Calculated properties

Q: What does DFT (r2SCAN) give for Y$_3$Ir$_2$Ge$_3$ (space group Cmcm, #63)?
A: The volume is 20.1 Å³/atom.

As measured, V2N (P-31m) has a formation enthalpy of -0.9138 eV/atom (298 K).
Task: estimate the DFT (PBE) result for beta-V$_2$N (space group P$\bar{3}$1m, #162).
Answer: formation energy -0.97 eV/atom